Mg2MnGaN4 (space group Pmn21)
functional: r2SCAN meta-GGA
rigidity modulus: 69.1 GPa
modulus of elasticity in tension: 181 GPa
Poisson ratio (ν): 0.31
volumetric mass density: 4.08 g/cc
bulk modulus: 155 GPa
A^U: 0.23

Pd5Cu5Au2 (space group C2/m)
functional: r2SCAN meta-GGA
free-carrier plasma energy without interband screening: 5.47 eV
minimum unscreened plasma energy over polarizations: 5.01 eV
Q_LSP (−ε′/ε″) at 633 nm: 0.51
solar absorptance of an opaque sample: 34 %
T_vis of a 10 nm film: 28 %
spectral width of the indefinite-permittivity range: 0.00 eV

TiNbPdZn (space group P4mm)
functional: r2SCAN meta-GGA
Ti-3d N(EF) per eV per Ti atom: 1.20
Nb-4d N(EF) per eV per Nb atom: 1.09
Pd-4d N(EF) per eV per Pd atom: 0.16
Zn-3d N(EF) per eV per Zn atom: 0.014

As2K2Rb2Zn (space group R-3m)
functional: r2SCAN+rVV10
hole effective mass mh* in the (001) plane: 2.4 m_0
c-axis hole effective mass: 7.4 m_0

NiPSr (space group P213)
functional: r2SCAN meta-GGA
position of the reflectivity dip: 580 nm
minimum reflectance of the dip: 37 %

AuGaS2 (space group Pc)
functional: r2SCAN meta-GGA
mean net atomic charge of Au from Bader analysis: 0.18 e
mean net atomic charge of Ga from Bader analysis: 1.29 e
mean net atomic charge of S from Bader analysis: -0.74 e

ZrTeSe (space group P3m1)
functional: HSE06 hybrid DFT
calculated smallest valence-to-conduction band separation at the same k-point: 0.95 eV
calculated SOC-corrected band gap: 0.00 eV

EuGe2Ru2 (space group I4/mmm)
functional: r2SCAN+U
average spin moment per Eu atom including induced moments: 7.08 μB

AuRh5Ti2 (space group Pbam)
functional: r2SCAN meta-GGA
free-carrier plasma energy without interband screening: 4.46 eV
minimum unscreened plasma energy over polarizations: 3.90 eV
lowest-energy plasmon: 21.55 eV
solar absorptance of an opaque sample: 35 %
T_vis of a 10 nm film: 9 %
spectral width of the indefinite-permittivity range: 0.00 eV

BaCoAl6 (space group P4/mmm)
functional: r2SCAN meta-GGA
formation energy: -0.21 eV atom⁻¹

H4LiTa (space group P4/mmm)
functional: r2SCAN meta-GGA
modulus of the tantalum nuclear quadrupole coupling e²Qq/h: 541 MHz
frequency of the uppermost Ta NQR line: 116 MHz
zz component of the H electric-field-gradient tensor in its principal axis system: -0.50 ×10²¹ V/m²
H quadrupolar asymmetry parameter ηQ: 0.70
modulus of the hydrogen nuclear quadrupole coupling e²Qq/h: 0.035 MHz
frequency of the uppermost H NQR line: 0.032 MHz

BaAg2SnTeS3 (space group P1)
functional: r2SCAN+rVV10
hull distance: 56 meV per atom
energy of cohesion: 3.80 eV atom⁻¹
volumetric mass density: 5.39 g/cc
formation energy E_f calculated with spin–orbit coupling (SOC): -0.828 eV atom⁻¹

FKNb4O5 (space group P4/mmm)
functional: r2SCAN meta-GGA
rigidity modulus: 96.4 GPa
modulus of elasticity in tension: 241 GPa
Poisson ratio (ν): 0.25
volumetric mass density: 5.83 g/cc
bulk modulus: 151 GPa
A^U: 1.4

C4H12N2O9SU (space group C2/m)
functional: r2SCAN+rVV10
closest H–C contact distance: 1.09 angstrom
closest N–O contact distance: 1.21 angstrom
closest O–S contact distance: 1.44 angstrom
closest N–C contact distance: 1.49 angstrom
closest U–O contact distance: 1.77 angstrom

AsSe3Te2Y6 (space group C2/m)
functional: r2SCAN+rVV10
R(450 nm): 17 %
R(550 nm): 20 %
R(633 nm): 39 %
R(650 nm): 44 %

NiRh2W (space group Pmmn)
functional: r2SCAN meta-GGA
interband ε2 averaged over 800–2500 nm: 50

Ga3IrLa2 (space group Fmmm), 193Ir Mössbauer spectroscopy
functional: r2SCAN meta-GGA
iridium isomer shift referenced to metallic iridium: 1.02 mm/s

C10H17BN4O5 (space group P21)
functional: r2SCAN+rVV10
zz component of the B electric-field-gradient tensor in its principal axis system: 1.60 ×10²¹ V/m²
B quadrupolar asymmetry parameter ηQ: 0.92
modulus of the boron nuclear quadrupole coupling e²Qq/h: 1.57 MHz
frequency of the uppermost B NQR line: 0.890 MHz

Sc2Ag (space group Cmcm)
functional: r2SCAN meta-GGA
formation energy: -0.15 eV atom⁻¹

Br2Cu3H6NiO6 (space group R-3m)
functional: HSE06 hybrid DFT
calculated smallest valence-to-conduction band separation at the same k-point: 3.42 eV

Al3MnTa2 (space group R-3m)
functional: r2SCAN meta-GGA
absolute value of the spin moment μS at the Mn site (SOC included): 2.90 μB

C2HfMo (space group R3m)
functional: r2SCAN meta-GGA
closest Mo–C contact distance: 2.18 angstrom
closest Hf–C contact distance: 2.23 angstrom

I8PaZn2 (space group C2/m)
functional: r2SCAN+rVV10 shifted to the HSE06 gap
direct optical absorption onset E_onset at 1 μm⁻¹: 3.99 eV
calculated absorption onset relative to the band gap: 0.82 eV
direct optical absorption onset E_onset at 10 μm⁻¹: 5.15 eV
direct optical absorption coefficient α at λ = 589 nm: 0.00 per μm
η_max of an ideal 0.5 μm thick solar cell (direct transitions only): 0.0 %

ordered Sr2NI0.5Cl0.5 (space group R-3m)
functional: r2SCAN+rVV10
hole effective mass mh* in the (001) plane: 9.6 m_0

Hf2Co (space group C2/m)
functional: r2SCAN meta-GGA
zz component of the Co electric-field-gradient tensor in its principal axis system: -4.70 ×10²¹ V/m²
Co quadrupolar asymmetry parameter ηQ: 0.40
modulus of the cobalt nuclear quadrupole coupling e²Qq/h: 47.8 MHz
frequency of the uppermost Co NQR line: 10.1 MHz

IrNi (space group Pmma)
functional: r2SCAN meta-GGA
(ρλ)_max (worst transport axis): 11.2 ×10⁻¹⁶ Ω m²

Ca4MnO5 (space group I4/m)
functional: r2SCAN+U shifted to the HSE06 gap
refractive index at 589 nm (E ⊥ c): 1.90
nc(589 nm): 1.91

C10H10N8 (space group P21/c)
functional: r2SCAN+rVV10
linear pressure coefficient of Eg: -133 meV/GPa
calculated bandgap volume deformation potential αV: 2.03 eV
calculated volume deformation potential of the minimum direct band gap: 1.73 eV
bulk modulus: 15.2 GPa

Ba8AsP3Cl4 (space group R-3m)
functional: r2SCAN+rVV10
hole effective mass mh* in the (001) plane: 3.1 m_0
c-axis hole effective mass: 11 m_0

NiPt (space group P1)
functional: r2SCAN meta-GGA
C11: 356 GPa
C12: 168 GPa
C13: 153 GPa
C22: 310 GPa
C23: 159 GPa
C33: 354 GPa

Ba3IrLiO9Ru (space group P63mc)
functional: r2SCAN meta-GGA
mean net atomic charge of Li from Bader analysis: 0.91 e
mean net atomic charge of Ba from Bader analysis: 1.63 e
mean net atomic charge of Ru from Bader analysis: 2.00 e
mean net atomic charge of Ir from Bader analysis: 2.12 e
mean net atomic charge of O from Bader analysis: -1.10 e

rhodochrosite (CMnO3)
functional: r2SCAN+U
VB1–VB2 splitting in the spin channel of the VBM: 0.08 eV